1. monoclinic Pb4Se2STe [Cm]: HSE06 average volume per atom 29.9 A^3/atom
2. monoclinic La2Rh2Ag [P2/m]: r²SCAN lattice parameter a 4.026 Å, lattice parameter b 3.881 Å, cell parameter along the c axis 7.839 Å, density ρ 8.293 g/cc, average nearest-neighbour interatomic distance 2.788 Å, lattice angle β of the conventional cell 104.8 degrees
3. HfNb2Se6 [P-31m]: LDA+SOC N(E) within ~0.2 eV of E_F 0.550 states/eV per atom
4. orthorhombic Y2HfTi3Ir4 [C222]: HSE06 average volume per atom 19.7 A^3/atom
5. hexagonal ordered W0.25Mo0.75S2 [P-6m2]: GFN1-xTB (tight binding) (remark: doubtful: it relaxed to a cell whose proportions differ from the given one's by over 8%) bulk modulus K 56 GPa
6. monoclinic Ag3PdNi [P2/m], at a pressure of 8 GPa: HSE06 net spin moment 0.18 μ_B/atom
7. tetragonal BaSrCu2S2F2 [P4mm]: DD-r²SCANH computed energy band gap 3.48 eV
8. Ta4Mo [R-3m]: LAK N(E) within ~0.2 eV of E_F 1.010 states/eV per atom